Simulation summary

| Crystal | Space group | System | Theory | Result |
|---|---|---|---|---|
| GdPdP | P6₃/mmc | - | DFT-r2SCAN | largest atomic moment 7.06 μB; magnetisation 1.43 T; size of the spin polarisation at Fermi level 68 %; lead of parallel spins over the best other order 8 meV per magnetic atom |
| BaCuSb (001) | P4/nmm | - | DFT-r2SCAN | surface energy 0.25 J/m² |
| 1000 °C-grown CdTe + 42% MgTe alloy (anion share 0.25, As dopant at 10^20.2 atoms/cm³) | - | - | VASP (PBEsol with hybrid band edges) | log10 of the holes per cm³ 14.67; log10 of the compensating charge per cm³ 20.16; supersaturation 0.503 eV |
| SrRhGe₃ (110) | I4mm | - | DFT-r2SCAN | surface energy 1.06 J/m² |
| cubic GaN crystal grown at 1400 °C (anion share 1) with doping levels of 10^18.74/cm³ for magnesium and 10^18.68/cm³ for oxygen | - | - | HSE (33% exact exchange) | acceptor level 0.351 eV |
| calcium zirconium oxide | R3̄ | - | DFT-HSE06 | theoretical least direct gap 6.57 eV |
| Bi₂MoO₆ | Aea2 | - | DFT-r2SCAN | net magnetic moment 0.00 μB per atom |
| Y₂CuP₂I | R3m | - | r2SCAN+rVV10 | net magnetic moment 0.00 μB per atom |
| Ca₃LaBi₃ | R3c | - | DFT-HSE06 | theoretical band gap 0.42 eV |
| Ni₂ZnSi₂ | P3̄m1 | - | DFT-r2SCAN | net magnetic moment 0.00 μB per atom |
| BaSiAs₂ | C2/m | - | DFT-r2SCAN | energy above competing phases 37 meV/atom |
| YZnGa | P63/mmc | (10-12) surface | r2SCAN+rVV10 | surface energy 1.31 J/m² |